DFT results

| formula | space group | functional | average atomic basin volume of thallium from Bader analysis [Å^3] | average atomic basin volume of plutonium from Bader analysis [Å^3] | average atomic basin volume of titanium from Bader analysis [Å^3] | average atomic basin volume of selenium from Bader analysis [Å^3] |
|---|---|---|---|---|---|---|
| Tl3Pu2TiSe6 | C2/m, No. 12 | r2SCAN+rVV10 | 30.2 | 21.5 | 11.3 | 31.4 |